PBEsol+SOC gives C substituting for O (4-fold site) in bridgmanite (MgSiO3) [Pnma] (1 in 24) a net spin moment of the cell of 2 μB, a largest spin moment on one atom of 0.775 μB and a largest orbital moment on one atom, in size of 0.000 μB. r2SCAN+rVV10 predicts that a Fe-for-Cu substitution in chalcopyrite copper indium diselenide (Fe doping level: 25%) has a net spin moment of the cell of 3.042 μB and a largest spin moment on one atom of 2.901 μB. HSE predicts that a S-for-Se substitution (site 1 of 3) in Cr7Se8 [C2/m] (1-in-16 replacement) has a net spin moment of the cell of 6.77 μB and a largest spin moment on one atom of 3.510 μB. MS0 predicts that a Cd-for-Ga substitution in MgGa2SiN4 [I-42m] (1-in-10 replacement) has a net spin moment of the cell of 1 μB and a largest spin moment on one atom of 0.133 μB. r²SCAN gives a Ge-for-Al substitution (4-fold site) in CaAl2SiO6 [Cc] (1-in-8 replacement) a net spin moment of the cell of 1 μB and a largest spin moment on one atom of 0.166 μB. MGGAC gives the neutral H interstitial in cubic barium fluoride (24-atom supercell) a net spin moment of the cell of 1 μB and a largest spin moment on one atom of 0.378 μB. GGA-PBEsol predicts that a neutral F monovacancy in Li2HfF6 (lithium hexafluorohafnate) [P-31m] (27-atom supercell) has a net spin moment of the cell of 1 μB and a largest spin moment on one atom of 0.095 μB. GGA-PBEsol gives an In-for-Sr substitution in cubic double perovskite strontium aluminum niobate (1-in-8 replacement) a net spin moment of the cell of 1 μB and a largest spin moment on one atom of 0.423 μB. PBEsol+D3 predicts that a neutral La antisite on the Au site in BaLaAuTe3 [Cmcm] (36-atom supercell) (remark: doubtful: the moment doesn't fit the electron count, so bands are partly filled on this k-mesh) has a net spin moment of the cell of 1.321 μB and a largest spin moment on one atom of 0.476 μB. PBEsol+D3 gives a Cu-for-Mg substitution in Rb2MgZn2Se4 [C2/m] (1-in-4 replacement) a net spin moment of the cell of 1 μB and a largest spin moment on one atom of 0.281 μB. r²SCAN gives the neutral H interstitial in antifluorite rubidium oxide (24-atom supercell) (remark: doubtful) a net spin moment of the cell of 0.111 μB and a largest spin moment on one atom of 0.004 μB. GGA-PBEsol predicts that a neutral Al monovacancy in BaAlBO3F2 [P6_3/m] (48-atom supercell) has a net spin moment of the cell of 3 μB and a largest spin moment on one atom of 0.473 μB.